Simulation summary

[HSE06] Hf2Mn3Fe (R-3m) (remark: doubtful; without LO-TO splitting): highest optical phonon frequency at Γ = 338 cm-1
[N12] YPt2Cu (P4/mmm), on the lattice of YPt2Pd (remark: without LO-TO splitting): highest optical phonon frequency at Γ = 201 cm-1